Q: What does LAK with a full core hole on r2SCAN geometries give for an O atom (neighbours In at 2.06 Å (which has 6 O), In at 2.07 Å (6 O), In at 2.10 Å (5 O)) in amorphous In-Ga-Zn-O (In:Ga:Zn = 5:1:3) (defect-free, quenched sample 4, 1 eV broadening, energy scale calibrated to ZnO's measured peak) (remark: such values missed their lab check; a learned potential made the glass)?
A: The rising-edge energy at 0.25 Mb in the O K-edge absorption spectrum is 531.54 eV, the O K-edge XAS centroid (528–548 eV) is 538.32 eV, the O K-edge XAS peak position (1st of 2 peaks) is 533.4 eV and the E_peak (O K-edge XAS, 2nd of 2 peaks) is 538.1 eV.

Q: What does r2SCAN with a full core hole give for a hydroxyl's O at interstitial H (charge +1) in amorphous indium gallium oxide with an atomic In:Ga ratio of 3:1 (remark: such values missed their lab check; a learned potential made the glass; some sites aren't minima in HSE06; some sites include a lasting rearrangement of the glass)?
A: The average oxygen K-edge X-ray absorption threshold of 16 sites, taken where the cross section reaches 0.25 Mb with 1 eV broadening and calibration against the measured peak of ZnO is 533.50 eV, the lowest site-resolved O K-edge NEXAFS onset (16 sites, threshold of 0.25 Mb, spectra broadened by 1 eV and calibrated to the experimental peak of ZnO) is 532.73 eV, the photon energy at which the O K-edge absorption cross-section rises to 0.25 Mb (highest of 16 sites, 1 eV broadening, calibrated on the experimental ZnO peak) is 534.24 eV, the standard deviation (1σ) of the O K-edge absorption onset over 16 sites is 0.35 eV, the mean O K-edge absorption threshold energy over the 4 sites coordinated to 2 In and 1 Ga (defined at 0.25 Mb, 1 eV broadening, energy axis calibrated on the measured ZnO peak) is 533.70 eV and the onset energy E_onset of the O K absorption edge at 0.25 Mb (average of the 9 sites with a first coordination shell of 3 In, 1 eV broadening, calibrated against the measured ZnO peak) is 533.33 eV.

Q: What does LAK with a full core hole on r2SCAN geometries give for an O atom (neighbours Ga at 1.87 Å (which has 5 O), In at 2.10 Å (6 O), In at 2.10 Å (5 O); 2.39 Å from the defect) at an O vacancy (charge +2; the missing O was bonded to 3 In and 1 Zn; nearest metals In at 2.4 Å, In at 2.4 Å, In at 2.5 Å, Zn at 2.5 Å and Zn at 3.2 Å) in amorphous In-Ga-Zn-O (In:Ga:Zn = 4:1:1) (1 eV broadening, energy scale calibrated to ZnO's measured peak) (remark: such values missed their lab check; a learned potential made the glass)?
A: The rising-edge energy at 0.25 Mb in the O K-edge absorption spectrum is 532.04 eV, the O K-edge XAS centroid (528–548 eV) is 538.69 eV, the O K-edge XAS peak position (1st of 4 peaks) is 534.1 eV, the E_peak (O K-edge XAS, 2nd of 4 peaks) is 536.4 eV, the O K-edge absorption peak energy (3rd of 4 peaks) is 539.4 eV and the O K-edge XAS peak position (4th of 4 peaks) is 546.6 eV.

Q: What does r2SCAN with a full core hole give for an O atom (neighbours In at 2.24 Å (which has 6 O), In at 2.28 Å (5 O), In at 2.32 Å (6 O), Zn at 2.32 Å (5 O), In at 2.38 Å (6 O)) in amorphous In-Ga-Zn oxide (In:Ga:Zn = 3:1:1) (defect-free, quenched sample 3, 1 eV broadening, energy scale calibrated to ZnO's measured peak) (remark: such values missed their lab check; a learned potential made the glass)?
A: The rising-edge energy at 0.25 Mb in the O K-edge absorption spectrum is 531.21 eV, the O K-edge XAS centroid (528–548 eV) is 537.89 eV, the O K-edge XAS peak position (1st of 2 peaks) is 533.1 eV and the E_peak (O K-edge XAS, 2nd of 2 peaks) is 538.7 eV.

Q: What does r2SCAN with a full core hole give for an O atom (neighbours Ga at 1.95 Å (which has 5 O), In at 2.04 Å (6 O), In at 2.13 Å (6 O)) in InGaZnO4 (amorphous) (defect-free, quenched sample 8, 1 eV broadening, energy scale calibrated to ZnO's measured peak) (remark: such values missed their lab check; a learned potential made the glass)?
A: The rising-edge energy at 0.25 Mb in the O K-edge absorption spectrum is 531.75 eV, the O K-edge XAS centroid (528–548 eV) is 538.64 eV, the O K-edge XAS peak position (1st of 2 peaks) is 533.9 eV and the E_peak (O K-edge XAS, 2nd of 2 peaks) is 538.2 eV.

Q: What does r2SCAN with a full core hole give for an O atom (neighbours Ga at 1.85 Å (which has 4 O), Ga at 1.96 Å (5 O), Zn at 2.08 Å (5 O), In at 2.19 Å (5 O)) in amorphous In-Ga-Zn oxide (In:Ga:Zn = 1:2:1) (defect-free, quenched sample 2, 1 eV broadening, energy scale calibrated to ZnO's measured peak) (remark: such values missed their lab check; a learned potential made the glass)?
A: The rising-edge energy at 0.25 Mb in the O K-edge absorption spectrum is 532.66 eV, the O K-edge XAS centroid (528–548 eV) is 538.97 eV, the O K-edge XAS peak position (1st of 3 peaks) is 535.2 eV, the E_peak (O K-edge XAS, 2nd of 3 peaks) is 537.6 eV and the O K-edge absorption peak energy (3rd of 3 peaks) is 540.9 eV.

Task: estimate the r2SCAN with a full core hole result for an O atom (of a hydroxyl; neighbours In at 2.13 Å (which has 6 O), In at 2.25 Å (6 O), In at 2.34 Å (6 O); H at 1.008 Å; 1.01 Å from the defect) at interstitial H (charge +1; as a hydroxyl; nearest metals Zn at 2.2 Å, In at 2.6 Å, In at 2.7 Å, In at 2.8 Å and In at 2.9 Å) in amorphous In-Ga-Zn oxide (In:Ga:Zn = 10:1:1) (1 eV broadening, energy scale calibrated to ZnO's measured peak) (remark: such values missed their lab check; a learned potential made the glass).
Answer: rising-edge energy at 0.25 Mb in the O K-edge absorption spectrum 533.19 eV, O K-edge XAS centroid (528–548 eV) 539.59 eV, O K-edge XAS peak position (1st of 2 peaks) 534.7 eV and E_peak (O K-edge XAS, 2nd of 2 peaks) 539.9 eV

Q: What does LAK with a full core hole on r2SCAN geometries give for an O atom (neighbours Ga at 1.81 Å (which has 4 O), Zn at 1.88 Å (4 O), Zn at 1.91 Å (4 O); 2.96 Å from the defect) at an O vacancy (charge +2; the missing O was bonded to 1 Ga and 3 Zn; nearest metals Zn at 2.0 Å, Zn at 2.5 Å, Zn at 2.7 Å, Ga at 2.8 Å and Ga at 3.1 Å) in amorphous In-Ga-Zn-O (In:Ga:Zn = 1:3:6) (1 eV broadening, energy scale calibrated to ZnO's measured peak) (remark: such values missed their lab check; a learned potential made the glass; includes a lasting rearrangement of the glass)?
A: The rising-edge energy at 0.25 Mb in the O K-edge absorption spectrum is 531.76 eV, the O K-edge XAS centroid (528–548 eV) is 538.89 eV, the O K-edge XAS peak position (1st of 3 peaks) is 534.3 eV, the E_peak (O K-edge XAS, 2nd of 3 peaks) is 537.8 eV and the O K-edge absorption peak energy (3rd of 3 peaks) is 543.4 eV.

Q: What does LAK with a full core hole on r2SCAN geometries give for an O atom (neighbours Ga at 1.86 Å (which has 4 O), Ga at 1.87 Å (5 O), Ga at 1.93 Å (5 O)) in Ga2O3 (amorphous) (defect-free, quenched sample 4, 1 eV broadening, energy scale calibrated to ZnO's measured peak) (remark: such values missed their lab check; a learned potential made the glass)?
A: The rising-edge energy at 0.25 Mb in the O K-edge absorption spectrum is 532.75 eV, the O K-edge XAS centroid (528–548 eV) is 538.85 eV, the O K-edge XAS peak position (1st of 3 peaks) is 534.3 eV, the E_peak (O K-edge XAS, 2nd of 3 peaks) is 537.1 eV and the O K-edge absorption peak energy (3rd of 3 peaks) is 541.1 eV.

Q: What does LAK with a full core hole on r2SCAN geometries give for an O atom (of a hydroxyl; neighbours Zn at 1.99 Å (which has 4 O), In at 2.16 Å (6 O), In at 2.51 Å (6 O); H at 0.971 Å; 0.97 Å from the defect) at interstitial H (charge +1; as a hydroxyl; nearest metals Zn at 2.3 Å, In at 2.5 Å, Zn at 2.6 Å, In at 2.6 Å and In at 2.8 Å) in amorphous In-Ga-Zn-O (In:Ga:Zn = 2:2:1) (1 eV broadening, energy scale calibrated to ZnO's measured peak) (remark: such values missed their lab check; a learned potential made the glass)?
A: The rising-edge energy at 0.25 Mb in the O K-edge absorption spectrum is 533.72 eV, the O K-edge XAS centroid (528–548 eV) is 539.14 eV, the O K-edge XAS peak position (1st of 2 peaks) is 535.8 eV and the E_peak (O K-edge XAS, 2nd of 2 peaks) is 539.0 eV.

Q: What does r2SCAN with half a core hole give for an O atom (neighbours Ga at 1.85 Å (which has 5 O), In at 2.07 Å (5 O), In at 2.09 Å (6 O)) in amorphous indium gallium oxide with an atomic In:Ga ratio of 1:1 (defect-free, quenched sample 2, 1 eV broadening, energy scale calibrated to ZnO's measured peak) (remark: such values missed their lab check; a learned potential made the glass)?
A: The rising-edge energy at 0.25 Mb in the O K-edge absorption spectrum is 531.47 eV, the O K-edge XAS centroid (528–548 eV) is 539.21 eV, the O K-edge XAS peak position (1st of 3 peaks) is 533.2 eV, the E_peak (O K-edge XAS, 2nd of 3 peaks) is 540.3 eV and the O K-edge absorption peak energy (3rd of 3 peaks) is 546.2 eV.

Q: What does r2SCAN with a full core hole give for an O atom (neighbours Zn at 1.93 Å (which has 4 O), Zn at 1.98 Å (4 O), Zn at 2.00 Å (5 O), Zn at 2.18 Å (5 O)) in amorphous In-Zn oxide (In:Zn = 1:3) (defect-free, quenched sample 2, 1 eV broadening, energy scale calibrated to ZnO's measured peak) (remark: such values missed their lab check; a learned potential made the glass)?
A: The rising-edge energy at 0.25 Mb in the O K-edge absorption spectrum is 531.86 eV, the O K-edge XAS centroid (528–548 eV) is 538.39 eV, the O K-edge XAS peak position (1st of 2 peaks) is 535.1 eV and the E_peak (O K-edge XAS, 2nd of 2 peaks) is 536.8 eV.

Q: What does LAK with a full core hole on r2SCAN geometries give for an O atom (neighbours In at 2.07 Å (which has 5 O), In at 2.16 Å (6 O), In at 2.20 Å (6 O)) in amorphous In-Ga-Zn-O (In:Ga:Zn = 5:1:6) (defect-free, quenched sample 2, 1 eV broadening, energy scale calibrated to ZnO's measured peak) (remark: such values missed their lab check; a learned potential made the glass)?
A: The rising-edge energy at 0.25 Mb in the O K-edge absorption spectrum is 531.29 eV, the O K-edge XAS centroid (528–548 eV) is 537.97 eV, the O K-edge XAS peak position (1st of 3 peaks) is 534.6 eV, the E_peak (O K-edge XAS, 2nd of 3 peaks) is 539.2 eV and the O K-edge absorption peak energy (3rd of 3 peaks) is 544.5 eV.

Task: estimate the LAK with a full core hole on r2SCAN geometries result for an O atom (neighbours In at 2.07 Å (which has 5 O), Zn at 2.12 Å (4 O), In at 2.21 Å (6 O), In at 2.55 Å (5 O); 2.93 Å from the defect) at an O vacancy (charge +2; the missing O was bonded to 3 In; nearest metals In at 1.9 Å, In at 2.1 Å, In at 2.6 Å, Zn at 2.9 Å and Zn at 3.3 Å) in amorphous indium zinc oxide with an atomic In:Zn ratio of 1:1 (1 eV broadening, energy scale calibrated to ZnO's measured peak) (remark: such values missed their lab check; a learned potential made the glass).
Answer: rising-edge energy at 0.25 Mb in the O K-edge absorption spectrum 530.94 eV, O K-edge XAS centroid (528–548 eV) 537.83 eV, O K-edge XAS peak position (1st of 2 peaks) 533.9 eV and E_peak (O K-edge XAS, 2nd of 2 peaks) 536.6 eV

Q: What does r2SCAN with a full core hole give for an O atom (of a hydroxyl; neighbours In at 2.17 Å (which has 6 O), In at 2.25 Å (6 O), In at 2.29 Å (6 O); H at 0.967 Å; 0.97 Å from the defect) at interstitial H (charge +1; as a hydroxyl; nearest metals In at 2.7 Å, In at 2.7 Å, In at 2.8 Å, In at 3.2 Å and Ga at 3.4 Å) in amorphous In-Ga-Zn oxide (In:Ga:Zn = 2:1:1) (1 eV broadening, energy scale calibrated to ZnO's measured peak) (remark: such values missed their lab check; a learned potential made the glass)?
A: The rising-edge energy at 0.25 Mb in the O K-edge absorption spectrum is 533.51 eV, the O K-edge XAS centroid (528–548 eV) is 539.32 eV, the O K-edge XAS peak position (1st of 2 peaks) is 535.7 eV and the E_peak (O K-edge XAS, 2nd of 2 peaks) is 539.8 eV.

Q: What does r2SCAN with a full core hole give for the mean spectrum of 8 random O atoms in amorphous In-Ga-Zn-O (In:Ga:Zn = 1:1:4) (defect-free, quenched sample 4, 1 eV broadening, energy scale calibrated to ZnO's measured peak) (remark: such values missed their lab check; a learned potential made the glass)?
A: The rising-edge energy at 0.25 Mb in the O K-edge absorption spectrum is 531.83 eV, the O K-edge XAS centroid (528–548 eV) is 538.44 eV, the O K-edge XAS peak position (1st of 2 peaks) is 534.9 eV and the E_peak (O K-edge XAS, 2nd of 2 peaks) is 536.8 eV.